Simulation summary

With r2SCAN, we obtain for a Ga dopant on an Al site (GaAl) (next to 2 Co, 2 Ni and 4 Pt) in monoclinic CoPt3Ni2Al6 (C2/m) (site fraction 1/12) (remark: not the ground state) a density of states within about 0.4 eV of the Fermi energy of 0.338 states/eV per atom, a spin polarisation in the vicinity of the Fermi level of -7.34 %, a total magnetic moment per cell of 3.137 Bohr magnetons and a largest local magnetic moment (spin contribution) of 1.477 Bohr magnetons.

Calculations on monoclinic HfZrVTe6 (Cm) with rVV10 yield a density of states within about 0.4 eV of the Fermi energy of 0.539 states/eV per atom, a spin polarisation in the vicinity of the Fermi level of 52.55 %, a largest local magnetic moment (spin contribution) of 1.657 Bohr magnetons and a mixing energy relative to Zr2VTe6 and Hf2VTe6 in the C2/m structure of -0.287 meV/atom.

With HSE12s, we obtain for Pb substituting for Si (9-fold site) in Pt2Si (P31m) (1 in 9) a density of states within about 0.4 eV of the Fermi energy of 0.140 states/eV per atom.

Calculations on tetragonal LaFeCN (P4/nmm) with PBEsol yield a density of states within about 0.4 eV of the Fermi energy of 0.433 states/eV per atom.